compound  space group  case  functional  result
(110)-oriented CHfNTi surface  P4/mmm, No. 123  4.4 Å film  r2SCAN  average nearest-neighbor distance ⟨d<sub>NN</sub>⟩ 2.129 Å; z<sub>max</sub> − z<sub>min</sub> of the slab's atomic positions 2.382 Å; shortest interatomic distance 2.115 Å
FePdNi<sub>2</sub>B<sub>2</sub> (iron palladium nickel boride)  Fmm2, No. 42  -  BEEF-vdW  magnetization M 0.37 μ_B/atom